DFT results

Q: What does SevenNet-0 (machine-learned potential) give for Zn2Cu4Y (space group I4/mmm) (ε_biax = +2.25% in the (001) plane, all other strains zero)?
A: The strain energy per atom is 9.989 meV/atom and the average in-plane stress (tensile positive) is 4.494 GPa.

Task: estimate the DFT (r2SCAN) result for Al2GaInN4 (space group P-42m) (+2% (001) biaxial strain).
Answer: strain energy per atom 6.597 meV/atom and average in-plane stress (tensile positive) 4.515 GPa

Task: estimate the DFT (r2SCAN) result for TaLaBa2O6 (space group R-3) (+2.4% axial strain along [1-100] at fixed cross-section) (remark: doubtful: a reported test of magnetic order or of stability may not show what is said of it).
Answer: strain energy per atom 5.488 meV/atom

Task: estimate the DFT-PBEsol result for SnMg2SiN4 (space group I-42m) (-3% axial strain in the [100] direction).
Answer: strain energy per atom 3.199 meV/atom and σ (uniaxial, tension positive) -2.651 GPa

Task: estimate the PET-OMAD-S (machine-learned potential) result for PtCs2Cl2Br2 (space group Pmm2) (-3% (001) biaxial strain).
Answer: strain energy per atom 5.175 meV/atom and average in-plane stress (tensile positive) -0.761 GPa

Task: estimate the DFT (r2SCAN) result for hexagonal perovskite Ta4Ba5O15 (+1.6% axial strain in the [1-100] direction).
Answer: strain energy per atom 2.232 meV/atom and σ (uniaxial, tension positive) 3.052 GPa

Task: estimate the MS1 result for Ca3SeC3 (space group Cmmm) (+1.5% axial strain along [010] at fixed cross-section).
Answer: strain energy per atom 2.381 meV/atom and σ (uniaxial, tension positive) 2.505 GPa

Q: What does AM05 give for AlRu3Ti2 (space group P4/mmm) (+1.2% (001) biaxial strain)?
A: The strain energy per atom is 5.211 meV/atom and the average in-plane stress (tensile positive) is 5.339 GPa.

Task: estimate the SOGGA result for IrSb3 (space group Im-3) (-1.6% (111) biaxial strain).
Answer: strain energy per atom 8.350 meV/atom and average in-plane stress (tensile positive) -3.443 GPa

Q: What does MS2 give for LaCoH6 (space group R-3m) (-0.5% biaxial strain in the (0001) plane)?
A: The strain energy per atom is 0.289 meV/atom and the average in-plane stress (tensile positive) is -0.991 GPa.

Task: estimate the DFT-PBEsol result for MoV2O8 (space group Cmm2) (-2.25% axial strain along [010] at fixed cross-section).
Answer: strain energy per atom 6.272 meV/atom and σ (uniaxial, tension positive) -6.892 GPa

Task: estimate the DFT-PBEsol result for CsClF6 (space group R-3m) (-1% axial strain in the [11-20] direction).
Answer: strain energy per atom 0.069 meV/atom and σ (uniaxial, tension positive) -0.106 GPa

Q: What does PET-MAD-S 1.6 (machine-learned potential) give for A15 GaV3 (space group Pm-3n) (+3% (001) biaxial strain)?
A: The strain energy per atom is 15.13 meV/atom and the average in-plane stress (tensile positive) is 6.420 GPa.

Task: estimate the DFT-PBEsol result for Ba2LaNbO6 (space group C2/m) (-2% uniaxial strain along [100]).
Answer: strain energy per atom 3.145 meV/atom and σ (uniaxial, tension positive) -3.198 GPa

Q: What does DFT (r2SCAN) give for Sr2Lu2Cu2Se3S3 (space group Cm) (+3% uniaxial strain along [010], other dimensions held)?
A: The strain energy per atom is 8.104 meV/atom and the σ (uniaxial, tension positive) is 3.758 GPa.

Task: estimate the DFT (r2SCAN) result for Mg2CdZnO4 (space group P-4m2) (-1% uniaxial strain along [001]).
Answer: strain energy per atom 0.188 meV/atom and σ (uniaxial, tension positive) -0.456 GPa

Q: What does rVV10 give for 1T-PtS2 (space group P-3m1) (strained +2.25% in shear between [1-100] and [0001])?
A: The strain energy per atom is 0.799 meV/atom and the shear stress σ_s is 0.583 GPa.

Task: estimate the PET-OMat-S (machine-learned potential) result for Ta7Mo (space group Cmmm) (-2.4% biaxial strain in the (010) plane, other dimensions held).
Answer: strain energy per atom 27.76 meV/atom and average in-plane stress (tensile positive) -10.95 GPa

Task: estimate the PET-MAD-S 1.6 (machine-learned potential) result for AuAgRh2Hf8 (space group I4/mmm) (-3% (110) biaxial strain).
Answer: strain energy per atom 15.51 meV/atom and average in-plane stress (tensile positive) -4.295 GPa

Task: estimate the GFN1-xTB (tight binding) result for GeSi2 (space group I41/amd) (+2% uniaxial strain along [100]).
Answer: strain energy per atom 3.017 meV/atom and σ (uniaxial, tension positive) 2.065 GPa

Q: What does DFT (LDA) give for IrPtSn4 (space group P4/mmm) (-0.8% biaxial strain in the (001) plane)?
A: The strain energy per atom is 1.223 meV/atom and the average in-plane stress (tensile positive) is -1.357 GPa.

Q: What does hybrid DFT (HSE06) give for Ba2MgCd3Ge4 (space group C222) (+1% biaxial strain in the (001) plane)?
A: The strain energy per atom is 1.301 meV/atom and the average in-plane stress (tensile positive) is 0.811 GPa.

Task: estimate the DFT-PBEsol result for Al5C3N (space group P63mc) (+1% axial strain along [11-20] at fixed cross-section).
Answer: strain energy per atom 1.154 meV/atom and σ (uniaxial, tension positive) 3.234 GPa

Task: estimate the HSEsol result for Al4Ag (space group R-3m) (+1% axial strain in the [11-20] direction).
Answer: strain energy per atom 0.933 meV/atom and σ (uniaxial, tension positive) 1.695 GPa